Calculated properties

Q: What does Meep, on r²SCAN+U with the gap of HSE06 give for tetragonal CuCr2O4 in I41/amd (gap: HSE06)?
A: The mask-induced best-focus difference between two pitches is 15.7 nm and the dense L/S contrast of the mask is 99.5 %.

Task: estimate the an index that was given by hand result for Re3 W1 in P-6m2 (gap: HSE06) (remark: with an index that was given by hand).
Answer: mask-induced best-focus difference between two pitches 14.6 nm, thickness for OD 3 at 193 nm 35 nm, dense L/S contrast of the mask 91.0 %, film RI at 193 nm 0.82 and extinction coefficient κ of the film at a wavelength of 193 nm 3.14

Q: What does Meep, on PBEsol give for Cu1 In2 Y1 in I4/mmm (gap: HSE06)?
A: The mask-induced best-focus difference between two pitches is 14.9 nm and the dense L/S contrast of the mask is 92.8 %.

Task: estimate the an index that was given by hand result for Al3 Hf4 in P6/mmm (gap: HSE06) (remark: with an index that was given by hand).
Answer: mask-induced best-focus difference between two pitches 12.0 nm, thickness for OD 3 at 193 nm 52 nm, dense L/S contrast of the mask 92.7 %, film RI at 193 nm 1.16 and extinction coefficient κ of the film at a wavelength of 193 nm 2.15

Task: estimate the Meep, on r²SCAN result for B1 Ni6 Si2 in P-62m (gap: HSE06).
Answer: mask-induced best-focus difference between two pitches 5.7 nm and dense L/S contrast of the mask 96.4 %

Q: What does Meep, on PBEsol give for C2 Lu1 Ta1 in R-3m (gap: HSE06)?
A: The mask-induced best-focus difference between two pitches is 5.8 nm and the dense L/S contrast of the mask is 97.6 %.

Task: estimate the an index that was given by hand result for rutile-type RuO2 (gap: HSE06) (remark: with an index that was given by hand).
Answer: mask-induced best-focus difference between two pitches 18.0 nm, thickness for OD 3 at 193 nm 89 nm, dense L/S contrast of the mask 95.1 %, film RI at 193 nm 0.75 and extinction coefficient κ of the film at a wavelength of 193 nm 1.29

Task: estimate the an index that was given by hand result for Bi3 Ca3 Pt2 in Cmcm (gap: HSE06) (remark: with an index that was given by hand).
Answer: mask-induced best-focus difference between two pitches 12.8 nm, thickness for OD 3 at 193 nm 54 nm, dense L/S contrast of the mask 92.8 %, film RI at 193 nm 1.07 and extinction coefficient κ of the film at a wavelength of 193 nm 2.08

Task: estimate the Meep, on r²SCAN+rVV10 result for Sc2SbTe in P63/mmc (gap: HSE06).
Answer: mask-induced best-focus difference between two pitches 6.5 nm and dense L/S contrast of the mask 95.0 %

Q: What does Meep, on PBEsol give for C1 Ca1 La2 in P-3m1 (gap: HSE06)?
A: The mask-induced best-focus difference between two pitches is 14.9 nm and the dense L/S contrast of the mask is 94.6 %.

Q: What does Meep, on PBEsol give for Al3 Pd1 Ta2 in P63/mmc (gap: HSE06)?
A: The mask-induced best-focus difference between two pitches is 6.6 nm and the dense L/S contrast of the mask is 93.4 %.

Q: What does an index that was given by hand give for Bi1 O4 Pd2 in P-1 (gap: HSE06) (remark: with an index that was given by hand)?
A: The mask-induced best-focus difference between two pitches is 6.2 nm, the thickness for OD 3 at 193 nm is 86 nm, the dense L/S contrast of the mask is 99.0 %, the film RI at 193 nm is 1.70 and the extinction coefficient κ of the film at a wavelength of 193 nm is 1.25.

Q: What does an index that was given by hand give for N2 Ti1 Zr1 in R-3m (gap: HSE06) (remark: with an index that was given by hand)?
A: The mask-induced best-focus difference between two pitches is 9.3 nm, the thickness for OD 3 at 193 nm is 59 nm, the dense L/S contrast of the mask is 99.5 %, the film RI at 193 nm is 5.25 and the extinction coefficient κ of the film at a wavelength of 193 nm is 1.56.

Task: estimate the Meep, on PBEsol result for Se7 Y5 in C2/m (gap: HSE06).
Answer: mask-induced best-focus difference between two pitches 6.2 nm and dense L/S contrast of the mask 94.8 %

Q: What does an index that was given by hand give for As1 Te3 Y4 in Cmmm (gap: HSE06) (remark: with an index that was given by hand)?
A: The mask-induced best-focus difference between two pitches is 10.2 nm, the thickness for OD 3 at 193 nm is 58 nm, the dense L/S contrast of the mask is 93.8 %, the film RI at 193 nm is 1.30 and the extinction coefficient κ of the film at a wavelength of 193 nm is 1.90.

Q: What does Meep, on r²SCAN give for MnP-type MoAs in Pnma (gap: HSE06)?
A: The mask-induced best-focus difference between two pitches is 6.0 nm and the dense L/S contrast of the mask is 93.5 %.

Q: What does an index that was given by hand give for Ag1 Bi1 Pd3 in P21/m (gap: HSE06) (remark: with an index that was given by hand)?
A: The mask-induced best-focus difference between two pitches is 11.4 nm, the thickness for OD 3 at 193 nm is 65 nm, the dense L/S contrast of the mask is 93.9 %, the film RI at 193 nm is 1.16 and the extinction coefficient κ of the film at a wavelength of 193 nm is 1.72.

Task: estimate the an index that was given by hand result for Rb2OsO5 in I4mm (gap: HSE06) (remark: with an index that was given by hand).
Answer: mask-induced best-focus difference between two pitches 11.0 nm, thickness for OD 3 at 193 nm 88 nm, dense L/S contrast of the mask 100 % and film RI at 193 nm 3.70

Q: What does an index that was given by hand give for As2 Ca1 Ti1 in R-3m (gap: HSE06) (remark: with an index that was given by hand)?
A: The mask-induced best-focus difference between two pitches is 8.8 nm, the thickness for OD 3 at 193 nm is 58 nm, the dense L/S contrast of the mask is 94.5 %, the film RI at 193 nm is 1.45 and the extinction coefficient κ of the film at a wavelength of 193 nm is 1.90.

Q: What does Meep, on r²SCAN+rVV10 give for HoPtSb in F-43m (gap: own)?
A: The mask-induced best-focus difference between two pitches is 5.7 nm and the dense L/S contrast of the mask is 95.8 %.

Task: estimate the Meep, on r²SCAN result for Ag3 Sc4 Zn1 in P4/mmm (gap: HSE06).
Answer: mask-induced best-focus difference between two pitches 6.9 nm and dense L/S contrast of the mask 94.5 %

Task: estimate the Meep, on r²SCAN result for Ti4MnPd3 in P4/mmm (gap: HSE06).
Answer: mask-induced best-focus difference between two pitches 13.5 nm and dense L/S contrast of the mask 91.5 %

Q: What does Meep, on r²SCAN give for In7Pb2 in P-31m (gap: HSE06)?
A: The mask-induced best-focus difference between two pitches is 21.1 nm and the dense L/S contrast of the mask is 95.9 %.

Q: What does Meep, on r²SCAN with the gap of HSE06 give for As1 Co1 S1 in Pmn21 (gap: HSE06)?
A: The mask-induced best-focus difference between two pitches is 7.9 nm and the dense L/S contrast of the mask is 92.4 %.

Q: What does Meep, on r²SCAN give for HfBi in Cmcm (gap: HSE06)?
A: The mask-induced best-focus difference between two pitches is 9.4 nm and the dense L/S contrast of the mask is 92.0 %.

Task: estimate the an index that was given by hand result for La2PtO4 in I4/mmm (gap: HSE06) (remark: with an index that was given by hand).
Answer: mask-induced best-focus difference between two pitches 14.9 nm, thickness for OD 3 at 193 nm 177 nm, dense L/S contrast of the mask 100 %, film RI at 193 nm 2.20 and extinction coefficient κ of the film at a wavelength of 193 nm 0.59

Task: estimate the Meep, on r²SCAN result for LuPtAu2 in Pmmn (gap: HSE06).
Answer: mask-induced best-focus difference between two pitches 7.8 nm and dense L/S contrast of the mask 94.9 %

Task: estimate the an index that was given by hand result for O4 Ru1 Zn1 in P2/c (gap: HSE06) (remark: with an index that was given by hand).
Answer: mask-induced best-focus difference between two pitches 8.8 nm, thickness for OD 3 at 193 nm 117 nm, dense L/S contrast of the mask 100 %, film RI at 193 nm 1.82 and extinction coefficient κ of the film at a wavelength of 193 nm 0.91